Calculated properties

r2SCAN gives cubic Ca3 Ni4 Sn4 (space group I-43m) a site-resolved magnetic moment (Ca) of 0.03 μ_B and a site-resolved magnetic moment (Ni) of 0.29 μ_B.